crystal, symmetry, system, theory, remark, result
C6H4ClNO, P21, -, mTASK, doubtful, harmonic mean of the directional hole effective masses 3.974 m_e
SrNb2O6 (strontium metaniobate), "P-31m, No. 162", -, vdW-DF3-opt1, doubtful, harmonic mean of the directional hole effective masses 3.479 m_e
SrO, P63/mmc, +1% biaxial strain in the (11-20) plane, DFT (LDA), -, harmonic mean of the directional hole effective masses 0.755 m_e; strain energy 1.949 meV per atom; avg. in-plane stress (+ = tension) 2.052 GPa
Ca4ZnTe4S, "Immm, No. 71", -, DFT (LDA), -, harmonic mean of the directional hole effective masses 0.397 m_e
InAl3STe5, Cm, -, DFT (LDA), -, harmonic mean of the directional hole effective masses 0.444 m_e
ordered Ge1.5Si1.5N4, "P-6, No. 174", -, DFT-PBEsol, doubtful, harmonic mean of the directional hole effective masses 3.996 m_e
In3Al4P4As3, "R3m, No. 160", pressure: 3 GPa, DFT-PBEsol, -, harmonic mean of the directional hole effective masses 0.226 m_e
Na5AgAs2S8, "Pm, No. 6", uniaxial strain ∥ [010]: -0.75%, DFT (r2SCAN), doubtful, harmonic mean of the directional hole effective masses 1.488 m_e
Mg3Zn2STe4, R3m, -, DFT-PBEsol, -, harmonic mean of the directional hole effective masses 0.318 m_e
Mg2SiS4, "P-3m1, No. 164", "ε = +2% along [11-20], all other strain components zero", r2SCAN+D3(BJ), -, harmonic mean of the directional hole effective masses 1.885 m_e
AsS, C2/c, -, DFT (r2SCAN), -, harmonic mean of the directional hole effective masses 0.704 m_e
C26H8Br2F14N2O4, "P-1, No. 2", -, DFT (LDA), doubtful, harmonic mean of the directional hole effective masses 4.503 m_e
AmBr2 (americium dibromide), "P21/c, No. 14", -, DFT-PBEsol, doubtful, harmonic mean of the directional hole effective masses 2.759 m_e
LaSn2BiO6, R-3, +1.5% uniaxial strain along [11-20], optB88-vdW, -, harmonic mean of the directional hole effective masses 1.361 m_e
C2F3N, Cmc21, at 3 GPa, TASK, doubtful, harmonic mean of the directional hole effective masses 6.011 m_e
ordered Ba0.5Sr0.5Cl2, "P4/mmm, No. 123", -, PBEsol+D3, doubtful, harmonic mean of the directional hole effective masses 1.049 m_e
NaNbO3 (sodium niobate), "P4mm, No. 99", +3.6% shear deformation between [001] and [110], GLLB-SC, doubtful, harmonic mean of the directional hole effective masses 1.864 m_e
BeMg3S2Te2, R3m, -, SG4, -, harmonic mean of the directional hole effective masses 0.428 m_e; G_VRH 16.42 GPa; Young's modulus (Voigt–Reuss–Hill average) 44.46 GPa; single-crystal elastic constant C11 79.90 GPa; single-crystal elastic constant C12 36.48 GPa
Ca2Al2O5, Ima2, at 8 GPa, DFT-PBEsol, doubtful, harmonic mean of the directional hole effective masses 1.274 m_e
Cs2Au2HfSe4, "C222, No. 21", at the lattice parameters of Cs2Ag2HfSe4, LMBJ, -, harmonic mean of the directional hole effective masses 0.718 m_e
C4H9NO4Se, Pc, -0.8% biaxial strain in the (001) plane, r2SCAN+D3(BJ), -, harmonic mean of the directional hole effective masses 2.172 m_e; strain energy 0.087 meV per atom; avg. in-plane stress (+ = tension) -0.182 GPa
CaIn2Po4, "I422, No. 97", -, DFT (r2SCAN), -, harmonic mean of the directional hole effective masses 0.170 m_e
SbNO2Cl6, Cmmm, -, DFT (LDA), doubtful, harmonic mean of the directional hole effective masses 1.641 m_e
Mg2Sn2P3As, "C2, No. 5", -, MN15-L, -, harmonic mean of the directional hole effective masses 0.347 m_e